Calculations on Cu2Al3 (P-3m1, No. 164) (uniaxial strain ∥ [11-20]: +1%) with hybrid DFT (HSE06) yield a calculated band gap of 0.00 eV. Calculations on LuRuZn2 (I4/mmm, No. 139) with DFT (r2SCAN) yield a phonon-limited resistivity at 300 K of 15.8 μΩ cm. Experiment gives Al4C3 (R-3m) a band gap of 3.0 eV (approximate value). Calculations on rhombohedral aluminum carbide (R-3m, No. 166) with hybrid DFT (HSE06) yield a calculated band gap of 2.16 eV. Calculations on KBiIn2I5Cl (P1) with HISS (remark: doubtful) yield a mean electron effective mass of 1.39 m_e.